crystal & symmetry & system & theory & remark & result \\
\hline
YbOBr & P4/nmm & Cl substituting for Br, 1 in 8 & optB86b-vdW & doubtful: it includes the strain energy of another functional's geometry & substitution energy -0.26 eV \\
ω-Ti & - & arsenic at a substitutional site (11-fold site), 1 out of 36 & DFT-PBEsol & - & DOS near E$_{F}$ (about ±0.4 eV) 1.167 states/eV per atom \\
Ni$_{2}$Zr$_{2}$Ge$_{3}$ & P2$_{1}$/m, No. 11 & manganese on the nickel site, 1 out of 8 & DFT (LDA) & doubtful: it includes the strain energy of another functional's geometry & substitution energy 0.71 eV \\
NbS$_{2}$ & - & selenium on the sulfur site in a sheet, 1 out of 24 & DFT-HSE06 & - & DOS near E$_{F}$ (about ±0.4 eV) 0.111 states/eV per atom \\
CaCuW$_{2}$O$_{8}$ & P$\bar{1}$, No. 2 & - & DFT-r2SCAN & - & cell parameter a 4.853 angstrom; b 5.950 angstrom; unit-cell parameter c 6.130 angstrom \\
Pd$_{8}$InSn$_{2}$ & Immm, No. 71 & (001)-oriented surface, 18.2 Å slab & DFT-r2SCAN & doubtful & DOS near E$_{F}$ (about ±0.2 eV) 0.325 states/eV per atom \\
Pd7Cu & Fm-3m & Fe substituting for Cu, 1 in 4 & DFT-HSE06 & - & near-E$_{F}$ spin polarization -69.08 %; largest atomic spin magnetic moment 3.889 μ_B \\
Cd$_{3}$S$_{2}$Te & Fdd2, No. 43 & (010)-oriented surface, 12.8 Å slab & r2SCAN-L & - & ionisation energy 5.75 eV \\
In2AlTe4 & I-42m & - & HISS+SOC & - & calculated band gap 0.00 eV \\
Ga$_{3}$Al$_{2}$P$_{4}$Sb & Imm2, No. 44 & - & DFT (LDA) & doubtful & direction-averaged hole mass m$_{h}$ (harmonic mean) 0.372 m_0 \\
GeSi$_{5}$C$_{5}$Sn & P3, No. 143 & nitrogen on the carbon site (site 2 of 3), 1 out of 30 & DFT-HSE06 & doubtful: it includes the strain energy of another functional's geometry & substitution energy 0.77 eV \\
CdHg$_{2}$S$_{3}$ & Imm2, No. 44 & (100)-oriented surface, 12.4 Å slab & DFT-r2SCAN & - & CBM depth below vacuum 4.90 eV \\
Ti6Ir7Al16 & Fm-3m & - & MS-PBEl & doubtful: it includes the strain energy of another functional's geometry & formation energy -0.79 eV atom⁻¹ \\
HfTi$_{2}$Te$_{6}$ & P$\bar{3}$1m, No. 162 & isolated sheet, 4-layer & rVV10 & - & cleavage energy E$_{cl}$ 0.50 J/m^2 \\
Mo$_{2}$CSi & P$\bar{6}$m2, No. 187 & niobium on the molybdenum site, 1 out of 18 & DFT-HSE06 & - & substitution energy -0.39 eV \\
EuPdP & P6$_{3}$/mmc, No. 194 & - & DFT-HSE06 & - & magnetization M 2.28 μB per atom \\
La4Ag3Sn & I4/mmm & - & DFT-HSE06 & doubtful: it includes the strain energy of another functional's geometry & formation energy -0.44 eV atom⁻¹ \\
Sc$_{2}$GaAl$_{2}$N$_{5}$ & Imm2, No. 44 & - & RS-DDH & - & calculated widest DOS gap near the Fermi level E$_{F}$ 3.838 eV; calculated energy gap between occupied and unoccupied states 3.838 eV \\
Pt4Cu3Sn & I4/mmm & (100) surface, 6.0 Å film & DFT-r2SCAN & - & work function Φ 4.93 eV \\
AuInSn & P42/mmc & Mg substituting for Sn, 1 in 8 & r2SCAN-L & - & DOS near E$_{F}$ (about ±0.4 eV) 0.364 states/eV per atom \\
CoPtNi3Cu2Al7 & Amm2 & - & PET-OMat-S (machine-learned potential) & - & bulk modulus B$_{0}$ 150 GPa \\
CuH6N2Br & C2/c & Te substituting for Br, 16.7% Te & r2SCAN+D3(BJ) & - & cell parameter a 6.327 angstrom; b 13.03 angstrom; unit-cell parameter c 5.875 angstrom; mean dopant-site bond length (CN = 6) 2.635 angstrom; ΔV/V (per-atom volumes) -0.617 % \\
Sn$_{4}$GeS$_{4}$Se$_{6}$ & P3m1, No. 156 & silicon on the tin site (site 2 of 4), 1 out of 12 & SCAN+rVV10 & - & calculated widest DOS gap near the Fermi level E$_{F}$ 0.311 eV; calculated energy gap between occupied and unoccupied states 0.311 eV \\
Ca$_{2}$LaRh & Cmcm, No. 63 & (110)-oriented surface, 7.5 Å slab & DFT-r2SCAN & - & DOS near E$_{F}$ (about ±0.2 eV) 0.832 states/eV per atom \\